Computed values

BEEF-vdW predicts that Ag substituting for Pt in Sc3Ru2Pt in P-3m1 (1 in 6) has a density of states within about 0.4 eV of the Fermi energy of 0.436 states/eV per atom.